Computed values

| Crystal | Space group | Method | Remark | Result |
|---|---|---|---|---|
| Na2ZnO2 | I4/mmm | PBEsol | - | static permittivity 6.5 |
| Nb4VRu | P4/mmm | PBEsol | without LO-TO splitting | top optical phonon 273 cm⁻¹ |
| Co4As3PSeS3 | R3 | PBEsol | - | energy of formation -0.57 eV per atom |
| NbNi3Si4 | R3 | r2SCAN | - | lowest optical phonon at the zone centre (negative if imaginary) 117.3 cm⁻¹ |